Calculated properties

WCu₄ intermetallic [I4/mmm]
functional: MACE-MPA-0 (machine-learned potential)
incompressibility: 159 GPa